{"formula": "Ni3Te2Se4", "sg": "C2/m", "case": "(110) surface, 3.6 Å film", "xc": "MACE-MPA-0 (machine-learned potential)", "surface energy per unit area [J m⁻²]": 0.45}
{"formula": "AgCuS6", "sg": "C2/m", "case": "2D sheet, 2-layer", "xc": "TM", "N(E) within ~0.2 eV of E_F [states/eV per atom]": 0.345}
{"formula": "HfZrTa4", "sg": "F-43m", "case": "neutral Ta vacancy (V_Ta), 24-atom host supercell, chemical potentials taken from the elemental phases", "xc": "MACE-MPA-0 (machine-learned potential)", "E_f [eV]": 1.98}
{"formula": "(110) HfTi3C2N2 surface", "sg": "P4mm", "case": "6.5-Å-thick slab", "xc": "PBEsol", "E_vac − E_F [eV]": 3.39}
{"formula": "PdTeO3", "sg": "P2_1/m", "case": "2D sheet, 1L", "xc": "r²SCAN", "remark": "doubtful: it includes the strain energy of another functional's geometry", "formation energy from the elements [eV atom⁻¹]": -0.74}
{"formula": "PbSe3", "sg": "Pnma", "case": "neutral Pb vacancy, 32-atom cell, Pb-rich", "xc": "HSE06", "remark": "doubtful: it includes the strain energy of another functional's geometry", "E_f [eV]": 2.11}
{"formula": "Ti3InO", "sg": "Cmcm", "xc": "PBEsol", "volume per atom [Å^3/atom]": 14.6}
{"formula": "(010) Sr6N2OF3 surface", "sg": "C2/m", "case": "11.1-Å-thick slab", "xc": "HSE06", "E_vac − E_F [eV]": 2.77}
{"formula": "(11-20) Zr2Sn surface", "sg": "P6_3/mmc", "case": "10.0-Å-thick slab", "xc": "LDA", "remark": "doubtful: it includes the strain energy of another functional's geometry", "surface energy per unit area [J m⁻²]": 1.60}
{"formula": "HgTl4S2", "sg": "P-1", "xc": "r²SCAN", "volume per atom [Å^3/atom]": 33.5}
{"formula": "(11-20) CoPdNi2 surface", "sg": "P3m1", "case": "3.9-Å-thick slab", "xc": "PBEsol", "N(E) within ~0.2 eV of E_F [states/eV per atom]": 1.512, "spin polarization ratio near the Fermi energy [%]": -77.69, "largest single-site spin moment (m_max) [μB]": 2.013}
{"formula": "Co7Cu3", "sg": "P3m1", "case": "substitutional Li impurity at the Cu site (Li_Cu) (site 1 of 3), Li doping level: 16.7%", "xc": "r²SCAN", "N(E) within ~0.4 eV of E_F [states/eV per atom]": 0.678, "spin polarization ratio near the Fermi energy [%]": -60.13, "total spin moment m_s of the cell [μB]": 24.28, "largest single-site spin moment (m_max) [μB]": 1.874}
{"formula": "Ag2InSe2S", "sg": "Cc", "xc": "PET-OMat-S (machine-learned potential)", "remark": "without LO-TO splitting", "highest Γ-point phonon frequency [1/cm]": 278}
{"formula": "W4Mo", "sg": "I4/m", "case": "Pb substituting for Mo, 1 in 5", "xc": "TM", "remark": "doubtful: it includes the strain energy of another functional's geometry", "substitutional energy [eV]": 3.11}
{"formula": "TaWS2Se2", "sg": "Cm", "case": "2D sheet, 1L", "xc": "LDA", "calculated E_gap [eV]": 0.00}
{"formula": "(110) WMn2Si surface", "sg": "Fm-3m", "case": "4.1-Å-thick slab", "xc": "HSE06", "calculated E_gap [eV]": 0.00}
{"formula": "CaGaBSnO6", "sg": "R3", "xc": "r²SCAN", "formation energy from the elements [eV atom⁻¹]": -2.31}
{"formula": "(100) FeCo8 surface", "sg": "I4/mmm", "case": "14.8-Å-thick slab", "xc": "HSE06", "remark": "doubtful: the run may have ended in a false, metastable or unconverged electronic or spin state", "total magnetic moment per atom [Bohr magnetons per atom]": 2.04}
{"formula": "V3Ni4Si4", "sg": "Immm", "case": "neutral V vacancy (6-fold site), 33-atom cell, from the pure elements", "xc": "MACE-MPA-0 (machine-learned potential)", "E_f [eV]": 1.70}
{"formula": "(001) TaW2Mo8 surface", "sg": "C2/m", "case": "11.9-Å-thick slab", "xc": "optPBE-vdW", "N(E) within ~0.2 eV of E_F [states/eV per atom]": 0.687}
{"formula": "Ta15Nb", "sg": "Cmmm", "case": "Mo substituting for Ta (site 2 of 7), 1 in 45", "xc": "r2SCAN+SOC", "substitutional energy [eV]": -0.40}
{"formula": "SbSeCl", "sg": "C2/m", "xc": "r2SCAN+D3(BJ)", "hole conductivity effective mass (directional harmonic mean) [m_e]": 0.546}
{"formula": "MoRu6Al5", "sg": "Immm", "xc": "PBEsol", "remark": "doubtful: it relaxed to a cell whose proportions differ from the given one's by over 8%", "N(E) within ~0.4 eV of E_F [states/eV per atom]": 0.542}
{"formula": "(100) CdHg2S3 surface", "sg": "Cmc2_1", "case": "18.6-Å-thick slab", "xc": "PBEsol", "calculated lowest direct bandgap [eV]": 0.647}